{"formula": "sheet of NbOI₂-type NbOClI, Cl side up and I side down", "case": "antipolar stripe order, every second row of cells reversed, lattice of the polar phase", "xc": "r2SCAN", "remark": "not checked against measurements", "E − E_polar [meV per 8-atom cell]": 0.1}